At the PBE level, the (110) surface of NiCuZn2 in P4/mmm (5.8 Å film) shows a mean distance to the closest neighbouring atom of 2.492 Å, a slab thickness between the outermost nuclei of 4.006 Å and a minimum interatomic distance of 2.421 Å.
At the PBE level, the (11$\bar{2}$0) surface of rhombohedral InP$_{2}$Tl in R3m, rhombohedral (10.7 Å thick) shows a mean distance to the closest neighbouring atom of 2.580 Å, a slab thickness between the outermost nuclei of 9.099 Å and a minimum interatomic distance of 2.544 Å.